How well do first-principles methods describe Zr(HPO4)2·H2O (P21/c)?

Density: calculated: r2SCAN+rVV10 2.92 g/cm³ | expt.: 2.72 g/cm³ (α)
Formation energy: calculated: r2SCAN+rVV10 -2.216 eV/atom | expt.: -3463.7 kJ/mol for Zr(HPO4)2(H2O), or -2.2437 eV/atom (formation enthalpy, 298 K)